Computed values

formula & case & method & remark & trap energy E$_T$ − E$_V$ for the +1/0 transition, referenced to the Si valence band [eV] \\
\hline
O vacancy near the interface of HfO$_2$/SiO$_2$ on the Si(001) substrate & 1.7 Å on the a-SiO$_2$ side of interface 3, the second one between SiO$_2$ and HfO$_2$, site bonded to 2 Si atoms & HISS & one site in one model; one charge is only metastable; the same calculation in HSE06 missed its lab check & -0.72 \\